First-principles data

Compound  Space group  System  Functional  Result
L10 NiFe  P4/mmm  +2.25% shear strain between [100] and [001]  EAM (force field)  strain energy 5.395 meV per atom; τ 7.429 GPa
monoclinic Ca1 Co1 O8 S2  C2/m, #12  +0.5% uniaxial strain along [100]  PBEsol  V/N 12.2 Å³/atom
trigonal Ca1 Cu2 Mg1 P2  P-3m1, #164  -  optPBE-vdW  V/N 17.1 Å³/atom
monoclinic Co2 Cr1  Cm, #8  -  MACE-MPA-0 (machine-learned potential)  lowest zone-center optical phonon frequency (negative if imaginary) 117.2 cm-1
hexagonal Re2 S4 Se2 W1  P-6m2, #187  -  r2SCAN+D3(BJ)  V/N 19.7 Å³/atom
Na2WF6  Immm  -  r2SCAN  D(E) averaged from about 0.2 eV below to about 0.2 eV above EF 0.994 states/eV per atom; arithmetic mean of the Voigt and Reuss shear moduli 36.51 GPa; E_Hill 92.74 GPa; ν_VRH 0.270; isotropic aggregate VP 4.662 km s⁻¹; speed of sound (shear waves, polycrystal) 2.616 km s⁻¹
trigonal In2 Mg2 S3 Te2  P-3m1, #164  -  MACE-MPA-0+D3(BJ) (machine-learned potential)  lowest zone-center optical phonon frequency (negative if imaginary) 22.71 cm-1
orthorhombic Ni1 W5  Cmmm, #65  -  PBEsol  D(E) averaged from about 0.2 eV below to about 0.2 eV above EF 0.709 states/eV per atom; arithmetic mean of the Voigt and Reuss shear moduli 104.7 GPa; E_Hill 281.6 GPa; ν_VRH 0.345; isotropic aggregate VP 4.940 km s⁻¹; speed of sound (shear waves, polycrystal) 2.401 km s⁻¹